Simulation summary

Calculations on tetragonal platinum(II) sulfide (101) on orthorhombic Si2CN4(100) with r2SCAN+rVV10 yield a W_sep of 1.00 J/m², a shortest nearest-neighbor distance across the interface of 1.68 angstrom and an interfacial dipole shift of -0.44 eV.

Calculations on a-HfO2 with a Be3Sn metal gate with r2SCAN with HSE06 band edges (remark: a learned potential made the glass; doubtful) yield a barrier height Φ_Bp of 4.412 eV.